Calculated properties

1. cyclo[CH2CH2CH2CH2CH]* on Si-terminated Mo5Si3(110): r2SCAN+rVV10//rev-vdW-DF2 (remark: the same calculation in rev-vdW-DF2 missed its lab check) formation energy (against CH4(g) and H2(g)) 3.77 eV
2. low-density amorphous InGaZnO4 (5.53 g/cm³) with one O atom replaced by Cl, substitutional on O, original coordination Zn 2.07 Å / In 2.09 Å / In 2.15 Å / Zn 2.17 Å, EF = CBM, against ½Cl2 and ½O2: HSE06 (relaxed in HSE06) (remark: a learned potential made the glass; not checked against measurements; one site in one model; includes a lasting rearrangement of the glass) formation energy (charge +1) 1.66 eV
3. RuCp adsorbed on Al/Ru-terminated RuAl(110): RPBE//rev-vdW-DF2 (remark: the same calculation in rev-vdW-DF2 missed its lab check) formation energy (against Ru(s), CH4(g) and H2(g)) 6.06 eV
4. In_Al near the a-Al2O3/a-In3GaZn2O8 interface, 0.4 Å into the amorphous In3GaZn2O8 from interface 1, at a site bonded to 5 O, Fermi level at the VBM of amorphous In3GaZn2O8, against tetragonal In and fcc Al: r2SCAN meta-GGA (remark: one site in one model; not checked against measurements) formation energy (charge 0) 4.03 eV
5. CHOH adsorbed on Mo(321) precovered with 1.8 acac per nm², 1.67 nm² cell, acac: acetylacetonate: optB88-vdW//rev-vdW-DF2 (remark: the same calculation in rev-vdW-DF2 missed its lab check on clean surfaces; the layer has a lower arrangement that the search missed) formation energy (against CH4(g), H2O(g) and H2(g)) 0.97 eV
6. interstitial H defect in the near-interface region of model 2 of the SiO2/Si(001) stack, 1.2 Å into the Si from interface 1, bonded to 2 Si at charge +1, bonded to 1 O at charge -1, Fermi level at the VBM of Si, against H2 molecules: r2SCAN meta-GGA (remark: one site in one model; the H stays a proton, with its electrons on the stack's own atoms; not checked against measurements) formation energy (charge -1) 1.38 eV
7. H at an interstitial site in amorphous In-Ta oxide (In:Ta = 5:1 at. ratio), site average, EF at the conduction-band edge, referenced to ½H2: r2SCAN meta-GGA (remark: a learned potential made the glass; not checked against measurements; single trapped electrons weren't searched, and may be lower in hybrids) formation energy (charge +1) -0.75 eV, formation energy (charge -1, counting only the hydride at -1) 1.22 eV
8. interstitial H near the interfaces of ZrO2 over SiO2 on Si(001), 2.7 Å into the amorphous SiO2 from interface 3, the second interface of SiO2 with ZrO2, bonded to 1 O at charge +1, bonded to 1 Si at charge -1, Fermi level at the VBM of Si, against H2 molecules: HSE06 hybrid DFT (remark: one site in one model; not checked against measurements) formation energy (charge +1) -0.14 eV
9. CHCHNH2(ads) on CoSi2(110) with Co/Si termination: RPBE//rev-vdW-DF2 (remark: the same calculation in rev-vdW-DF2 missed its lab check) formation energy (against CH4(g), NH3(g) and H2(g)) 2.72 eV
10. CH3C(CH2)N on η2-CuAl(001) with mixed Al/Cu termination (cell axes ordered b < c < a): r2SCAN+rVV10//rev-vdW-DF2 (remark: the same calculation in rev-vdW-DF2 missed its lab check) formation energy (against CH4(g), NH3(g) and H2(g)) 2.22 eV
11. CHCC adsorbed on Al/Ir-terminated IrAl(110) precovered with 15.6 Al per nm², 1.02 nm² cell: RPBE//rev-vdW-DF2 (remark: the same calculation in rev-vdW-DF2 missed its lab check on clean surfaces; the surface itself rearranges) formation energy (against CH4(g) and H2(g)) 5.66 eV, change in adsorption energy from the clean surface (positive if weaker) -0.51 eV
12. CH3C(O)O on Rh(100): RPBE//rev-vdW-DF2 (remark: the same calculation in rev-vdW-DF2 missed its lab check) formation energy (against CH4(g), H2O(g) and H2(g)) 2.34 eV